Computed values

MoCl₄* dissociation to MoCl₃* + Cl* on Si/Mo(321) with 5.4 Si atoms/nm², 1.11 nm² of surface per periodic cell; harmonic transition-state theory on RPBE//rev-vdW-DF2 (remark: it may split as it lands; may be too fast, as any rise to the separated fragments isn't counted); log10 of the forward rate constant in s⁻¹ (200 °C): 12.8; log10 of the forward rate constant in s⁻¹ (300 °C): 12.8; log10 of the forward rate constant in s⁻¹ (400 °C): 12.8
reaction Ru(CH2CHCHCH2)(PhEt)* + O* → Ru(cyclo[C(CH2CH2)CHCHCHCHCH])(CH2CHCHCH2)* + OH* on Ru(10-15) precovered with 5.9 O per nm², 1.69 nm² cell, PhEt: ethylbenzene; harmonic transition-state theory on RPBE//rev-vdW-DF2 (remark: the layer rearranges into a higher form than its reference, and a lower one may exist; the search may have missed a lower arrangement of the layer; may be too fast, as any rise to the separated fragments isn't counted; further bonds break past the saddle); log10 of the forward rate constant in s⁻¹ (200 °C, per site at unit coverages): -8.8; log10 of the forward rate constant in s⁻¹ (300 °C, per site at unit coverages): -5.2; log10 of the forward rate constant in s⁻¹ (400 °C, per site at unit coverages): -2.7
(CH₃)₂NNH₂(a) → N(CH₃)₂(a) + NH₂(a) on Ir(111) precovered with 7.8 × 10¹⁴ CO/cm², 1.03 nm² of surface per periodic cell; harmonic transition-state theory on optB88-vdW//rev-vdW-DF2 (remark: the same calculation in rev-vdW-DF2 missed its lab check on clean surfaces' barriers; the layer rearranges into a higher form than its reference, and a lower one may exist; may be too fast, as any rise to the separated fragments isn't counted); log10 of the forward rate constant in s⁻¹ (200 °C): 7.5; log10 of the forward rate constant in s⁻¹ (300 °C): 8.7; log10 of the forward rate constant in s⁻¹ (400 °C): 9.5
reaction Rh(EtCp)(cod)* + O* → Rh(cyclo[C(CHCH3)CHCHCHCH])(cod)* + OH* on Rh(111) precovered with 7.6 O per nm², 1.57 nm² cell, cod: 1,5-cyclooctadiene; harmonic transition-state theory on RPBE//rev-vdW-DF2 (remark: includes a transfer of charge that depends on the cell, and is probably overstated; the layer has a lower arrangement that the search missed; the search may have missed a lower arrangement of the layer; a lower minimum lies just before the saddle; may be too fast, as any rise to the separated fragments isn't counted); log10 of the forward rate constant in s⁻¹ (200 °C, per site at unit coverages): 4.0; log10 of the forward rate constant in s⁻¹ (300 °C, per site at unit coverages): 5.5; log10 of the forward rate constant in s⁻¹ (400 °C, per site at unit coverages): 6.6
HfN(100), Hf/N-terminated: cyclo[CCHCHCHCH]* → cyclo[CCCHCHCH]* + H*; harmonic transition-state theory on optB88-vdW//rev-vdW-DF2 (remark: the same calculation in rev-vdW-DF2 missed its lab check on barriers); log10 of the forward rate constant in s⁻¹ (200 °C): -4.5; log10 of the forward rate constant in s⁻¹ (300 °C): -1.5; log10 of the forward rate constant in s⁻¹ (400 °C): 0.6; log10 of the backward rate constant in s⁻¹ (300 °C, per site at unit coverages): 3.2
the reaction Ni(EtCp)2* → Ni(EtCp)* + (EtCp)* on Al/Ni-terminated NiAl(110) precovered with 2.4 (EtCp) per nm², 1.64 nm² cell; harmonic transition-state theory on r2SCAN+rVV10//rev-vdW-DF2 (remark: the same calculation in rev-vdW-DF2 missed its lab check on clean surfaces' barriers; the layer rearranges into a higher form than its reference, and a lower one may exist; the search may have missed a lower arrangement of the layer; DFT didn't follow the whole path; the saddle is mainly another motion than the bond's breaking; may be too fast, as any rise to the separated fragments isn't counted); log10 of the forward rate constant in s⁻¹ (200 °C): -15.5; log10 of the forward rate constant in s⁻¹ (300 °C): -10.7; log10 of the forward rate constant in s⁻¹ (400 °C): -7.4; log10 of the reaction probability per collision from the gas (300 °C, if the layer doesn't block it): -21.8
reaction Ru(acac)2(CO)2* → Ru(acac)2(CO)* + CO* on Al-terminated RuAl(100) precovered with 1.9 CH3CH(CH2)CH3 per nm², 1.61 nm² cell, acac: acetylacetonate; harmonic transition-state theory on optB88-vdW//rev-vdW-DF2 (remark: the same calculation in rev-vdW-DF2 missed its lab check on clean surfaces' barriers; may be too fast, as any rise to the separated fragments isn't counted); log10 of the forward rate constant in s⁻¹ (200 °C): 1.2; log10 of the forward rate constant in s⁻¹ (300 °C): 3.0; log10 of the forward rate constant in s⁻¹ (400 °C): 4.2; log10 of the reaction probability per collision from the gas (300 °C, if the layer doesn't block it): 0.0
dissociation of adsorbed Si₂H₆ into adsorbed SiH₃SiH₂ and H on the Cl-covered, Si-terminated CoSi₂(111) surface (9.9 Cl nm⁻²), 1.12 nm² of surface per periodic cell; harmonic transition-state theory on RPBE//rev-vdW-DF2 (remark: the surface itself rearranges; the layer has a lower arrangement that the search missed; the layer rearranges into a higher form than its reference, and a lower one may exist; may include a further rebuilding of the surface; a lower path may have been missed; the reactant is unbound in this method, so this means little); log10 of the forward rate constant in s⁻¹ (200 °C): -17.4; log10 of the forward rate constant in s⁻¹ (300 °C): -12.4; log10 of the forward rate constant in s⁻¹ (400 °C): -9.0
CH₃CHCH₂(ads) → CH₃CHCH(ads) + H(ads) on Si-terminated Mo₅Si₃(110); harmonic transition-state theory on r2SCAN+rVV10//rev-vdW-DF2 (remark: the same calculation in rev-vdW-DF2 missed its lab check on barriers); log10 of the forward rate constant in s⁻¹ (200 °C): 5.9; log10 of the forward rate constant in s⁻¹ (300 °C): 7.1; log10 of the forward rate constant in s⁻¹ (400 °C): 7.9; log10 of the backward rate constant in s⁻¹ (300 °C, per site at unit coverages): 7.2; log10 of the reaction probability per collision from the gas (300 °C): 0.0
the reaction SiHCl3* → SiHCl2* + Cl* on Ni/Si-terminated NiSi(111) precovered with 1.9 dmap per nm², 1.54 nm² cell, dmap: 1-dimethylamino-2-propoxide; harmonic transition-state theory on rev-vdW-DF2 (remark: this method missed its lab check on clean surfaces' barriers; the layer has a lower arrangement that the search missed; the saddle is mainly another motion than the bond's breaking); log10 of the forward rate constant in s⁻¹ (200 °C): 7.2; log10 of the forward rate constant in s⁻¹ (300 °C): 7.9; log10 of the forward rate constant in s⁻¹ (400 °C): 8.5; log10 of the backward rate constant in s⁻¹ (300 °C, per site at unit coverages): -5.3
reaction vtms* → Si(CH3)2(CHCH2)* + CH3* on Al/Cu-terminated θ-CuAl2(101), vtms: vinyltrimethylsilane, SiC5H12; harmonic transition-state theory on r2SCAN+rVV10//rev-vdW-DF2 (remark: the same calculation in rev-vdW-DF2 missed its lab check on barriers); log10 of the forward rate constant in s⁻¹ (200 °C): -0.4; log10 of the forward rate constant in s⁻¹ (300 °C): 2.0; log10 of the forward rate constant in s⁻¹ (400 °C): 3.7; log10 of the backward rate constant in s⁻¹ (300 °C, per site at unit coverages): 1.9; log10 of the reaction probability per collision from the gas (300 °C): -7.3